Calculated properties

Crystal, Space group, Method, Energy of mixing from VPdNi4 and VAuNi4 in the F-43m structure [meV/atom]
Ni16AuPd3V4, P-43m, PBEsol, -2.978